We ran ωB97X-D3(BJ) on the transition state for the gas-phase protolysis reaction Hf(OH)I₃ + H₂O → Hf(OH)₂I₂ + HI (singlet path) and found that its breaking hafnium–iodine bond distance is 3.12 Å, its MBO of the breaking Hf–I bond is 0.35, its breaking hydrogen–oxygen bond distance is 1.50 Å, its MBO of the breaking H–O bond is 0.15, its Hf···O separation in the nascent bond is 2.02 Å and its MBO(Hf···O) for the bond being formed is 0.86.